Simulation summary

r2SCAN predicts that a cubic La₃GeN(100) slab (No. 221) has a surface energy per unit area of 0.75 J m-2.

r2SCAN gives the (001) surface of Sr2TaN3 (Cmcm) a surface energy per unit area of 1.14 J m-2.

PBEsol gives the (101) surface of TaCoSi (Pnma) (no spin) a surface energy per unit area of 3.16 J m-2.

r²SCAN+rVV10 gives the (20-1) surface of CaTb2Al2GeTe8 (P21/m) (remark: may be polar) a surface energy per unit area of 0.53 J m-2.